Computed values

Q: What does r2SCAN meta-GGA give for Cs2SeI4 (I4/mmm) (-1.5% biaxial strain in the (001) plane)?
A: The min. optical phonon freq. at Γ (imag. as negative) is 14.08 cm^-1, the ⟨ε∞⟩ is 3.678 and the long-wavelength index of refraction (isotropic average) is 1.918.

Q: What does DFT (PBEsol) give for MgCdS2 (R3m) (at 1.5 GPa)?
A: The min. optical phonon freq. at Γ (imag. as negative) is 53.72 cm^-1, the direction-averaged lattice contribution to the thermal conductivity at 300 K is 10.35 W/m·K, the κ_lat ⊥ c at 300 K is 11.50 W/m·K, the c-axis κ_lat at 300 K is 8.031 W/m·K and the average lattice thermal conductivity of the isotopically pure crystal at 300 K is 10.67 W/m·K.

Task: estimate the GFN1-xTB (tight binding) result for SiGe9 (I-4m2, no. 119) (+1.6% uniaxial strain along [110], other dimensions held).
Answer: min. optical phonon freq. at Γ (imag. as negative) 50.30 cm^-1

Q: What does r2SCAN meta-GGA give for Sr3GeO (Pm-3m, no. 221) (on the lattice of Ca3GeO)?
A: The min. optical phonon freq. at Γ (imag. as negative) is 62.70 cm^-1.

Task: estimate the PET-OMat-S+D3(BJ) (machine-learned potential) result for Sb6S3Se2Te4 (Cm, no. 8) (at 3 GPa).
Answer: min. optical phonon freq. at Γ (imag. as negative) 45.59 cm^-1

Q: What does r²SCAN+rVV10 give for NaSnBr3 (Cmc21, no. 36) (+1.5% biaxial strain in the (010) plane)?
A: The min. optical phonon freq. at Γ (imag. as negative) is 28.24 cm^-1.

Task: estimate the DFT (PBEsol) result for TaCo2Ni (P4/mmm, no. 123).
Answer: min. optical phonon freq. at Γ (imag. as negative) 162.0 cm^-1

Task: estimate the DFT (PBEsol) result for La3SbTe2 (Immm, no. 71).
Answer: min. optical phonon freq. at Γ (imag. as negative) 51.77 cm^-1

Task: estimate the HSE06 hybrid DFT result for Ti2Mo2C3 (C2/m, no. 12).
Answer: min. optical phonon freq. at Γ (imag. as negative) 190.4 cm^-1

Task: estimate the HSE06 hybrid DFT result for NiCuN (P4/nmm, no. 129) (at 12 GPa) (remark: doubtful: it relaxed to a cell whose proportions differ from the given one's by over 8%).
Answer: min. optical phonon freq. at Γ (imag. as negative) 33.95 cm^-1

Q: What does r²SCAN+D4 give for CsHgInCl6 (P312, no. 149)?
A: The min. optical phonon freq. at Γ (imag. as negative) is 36.29 cm^-1, the ⟨ε∞⟩ is 2.760, the long-wavelength index of refraction (isotropic average) is 1.661 and the birefringence (ne − no) is -0.129.

Task: estimate the DFT (PBEsol) result for infinite-layer CaCuO2 (-0.75% uniaxial strain along [110]).
Answer: min. optical phonon freq. at Γ (imag. as negative) 113.4 cm^-1

Q: What does vdW-DF-cx give for 1T-TiS2 (P-3m1, no. 164) (+2.25% shear strain between [11-20] and [1-100])?
A: The min. optical phonon freq. at Γ (imag. as negative) is 155.0 cm^-1.

Q: What does DFT (PBEsol) give for BaAsBS4 (C2/m, no. 12)?
A: The min. optical phonon freq. at Γ (imag. as negative) is 30.62 cm^-1, the ⟨ε∞⟩ is 5.724 and the long-wavelength index of refraction (isotropic average) is 2.393.

Task: estimate the r²SCAN+D3(BJ) result for CTe2 (Pa-3, no. 205) (at 6 GPa).
Answer: min. optical phonon freq. at Γ (imag. as negative) 29.58 cm^-1

Task: estimate the PET-OMAD-S (machine-learned potential) result for Ga3In2Bi5 (I-4m2, no. 119).
Answer: min. optical phonon freq. at Γ (imag. as negative) 25.06 cm^-1

Q: What does DFT (PBEsol) give for CsRbTeF6 (P3, no. 143)?
A: The min. optical phonon freq. at Γ (imag. as negative) is 39.44 cm^-1.

Q: What does DFT (PBEsol) give for MgHg3SeTe3 (R3m) (+0.8% biaxial strain in the (0001) plane)?
A: The min. optical phonon freq. at Γ (imag. as negative) is 16.61 cm^-1.

Q: What does HSE06 hybrid DFT give for L12 ZnPt3 (Pm-3m) (on the lattice of CoPt3)?
A: The min. optical phonon freq. at Γ (imag. as negative) is 113.8 cm^-1.

Task: estimate the PET-MAD-S 1.6+D3(BJ) (machine-learned potential) result for Mg2Cd2HgSeTe4 (Cm, no. 8) (-2% biaxial strain in the (010) plane).
Answer: min. optical phonon freq. at Γ (imag. as negative) 22.52 cm^-1

Task: estimate the r2SCAN meta-GGA result for KNbTe2 (P63/mmc, no. 194).
Answer: min. optical phonon freq. at Γ (imag. as negative) 31.27 cm^-1, direction-averaged lattice contribution to the thermal conductivity at 300 K 5.297 W/m·K, κ_lat ⊥ c at 300 K 6.295 W/m·K, c-axis κ_lat at 300 K 3.301 W/m·K and average lattice thermal conductivity of the isotopically pure crystal at 300 K 5.435 W/m·K

Task: estimate the HISS result for In2AlGaTe4 (I-42m, no. 121).
Answer: min. optical phonon freq. at Γ (imag. as negative) -31.48 cm^-1

Task: estimate the DFT (PBEsol) result for NbMo5PtAl (Pmm2, no. 25).
Answer: min. optical phonon freq. at Γ (imag. as negative) 120.5 cm^-1, electron-phonon interaction constant lambda 0.647 and electron mean free path at 300 K 2.317 nm

Q: What does DFT (PBEsol) give for WAl (Cmcm, no. 63)?
A: The min. optical phonon freq. at Γ (imag. as negative) is -39.27 cm^-1.